Computed values

At the MACE-MPA-0 (machine-learned potential) level, FePd (R-3m) shows a volume of 14 Å³/atom.